Computed values

DFT-r2SCAN gives the (21-30) face of Al3RuZr2 (P6_3/mmc) an E_surf of 1.90 J m-2.

DFT-r2SCAN gives the (115) face of AlTi2Si3 (Amm2) an E_surf of 1.79 J m-2.

DFT-r2SCAN gives the (105) face of Ni2CaAs2 (I4/mmm) (no spin) an E_surf of 0.75 J m-2.

r2SCAN+rVV10 gives the (112) face of SnCa3Se4 (P4/mmm) an E_surf of 0.61 J m-2.

r2SCAN+rVV10 predicts that the (110) face of SnMnTl2Te4 (I-42m) (remark: may be polar) has an E_surf of 0.50 J m-2.

DFT-r2SCAN gives the (210) face of A15 Mo3Ge an E_surf of 2.66 J m-2.

DFT-r2SCAN predicts that the (30-31) face of PtLa2Ge3 (P6/mmm) has an E_surf of 1.08 J m-2.

DFT-r2SCAN gives the (100) face of GaGdO3 (Pnma) an E_surf of 1.38 J m-2.